We ran rev-vdW-DF2 on the band of the antisymmetric Si-N stretch of NH bonded to two Si (mixed with the bend of NH bonded to two Si; 9 modes per cell) on β-Si3N4(0001) with 6.0 NH2 and 6.0 NH per nm² (1.5 nm² cell) and found that its mean bond length ⟨r⟩ of the stretching bonds is 1.718 angstrom.
When the band of the O-H stretch of weakly hydrogen-bonded OH bonded to Si (the higher in wavenumber of 2 such; one mode per cell) at the reacting site after the step La-O-H* + HfCl4 → La-O-HfCl3* + HCl (earlier: LaCp3 binds at O-H and loses Cp as CpH, then H2O replaces the grafted group's Cp with OH, releasing CpH (twice)) on (101)-oriented alpha-cristobalite SiO<sub>2</sub> with 4.9 Q3 Si-OH surface sites per nm² (lateral cell size 1.6 nm²) is calculated with r2SCAN+rVV10 (remark: the product may have lower forms), the mean bond length ⟨r⟩ of the stretching bonds is 0.967 angstrom, the Cartesian spring constant between the bonded atoms along the internuclear axis is 47.8 eV/Å² and the length of the H···O hydrogen bond is 2.59 angstrom.